First-principles data

Calculations on Cd₂Be₃MgSe₆ (space group P1) with DFT (r2SCAN) yield an electron effective mass m* of 0.21 m0.
Calculations on the AlIn₂As₃ (100) surface (space group C2) (18.9-Å-thick slab) with SOGGA yield an electron affinity of 4.21 eV.
Calculations on GaCuMn (space group P6̄m2) with DFT-PBEsol yield a formation energy from the elements of -0.04 eV/atom.
Calculations on Ni_Zr in zircon-type ZrSiO₄ (1 out of 6) with DFT (r2SCAN) yield a substitution energy of 12.98 eV.
With hybrid DFT (HSE06), we obtain for ordered Ga₀.₅Al₀.₅N (space group R3m) a computed largest spacing between adjacent energy levels near the Fermi level of 3.898 eV and a computed E_LUMO − E_HOMO of 3.898 eV.
With DFT-PBEsol, we obtain for the InCuMg₄ (100) surface (space group C2/c) (7.6-Å-thick slab) an E_surf of 0.92 J m-2.
With hybrid DFT (HSE06), we obtain for V_O⁰ (site 1 of 5) in ordered Hf₀.₅Zr₀.₅O₂ (space group I4₁md) (periodic cell with 24 atoms) a largest displacement magnitude among host-lattice atoms of 0.083 Å.
Calculations on the thorium monoselenide (110) surface (space group Pm3̄m) (10.2-Å-thick slab) with TASK yield an electronic density of states near the Fermi level (within about 0.2 eV) of 0.548 states/eV per atom.
Calculations on the Sn₂CuLa₈ (010) surface (space group P1̄) (6.4-Å-thick slab) with SG4 yield an electronic density of states near the Fermi level (within about 0.2 eV) of 1.010 states/eV per atom.
With DFT-PBEsol, we obtain for In_Zr in WC-type zirconium monotelluride (1 out of 18) an electronic density of states near the Fermi level (within about 0.4 eV) of 0.342 states/eV per atom.
With hybrid DFT (HSE06), we obtain for S substituting for O (site 1 of 3) in CaV2O6 (space group C2/m) (1 in 36) a substitution energy of 2.85 eV.
With r²SCAN+rVV10, we obtain for the Al₄CuCo₂Ru (100) surface (space group I4/mmm) (9.8-Å-thick slab) an electronic density of states near the Fermi level (within about 0.2 eV) of 0.357 states/eV per atom, a DOS spin polarization near EF of -11.10 % and a maximum local spin moment of 1.318 μB.